r2SCAN run on TbAl3 (R-3m) finished: Al–Al nearest-neighbor distance = 2.70 angstrom, nearest-neighbour bond length d(Tb–Al) = 3.02 angstrom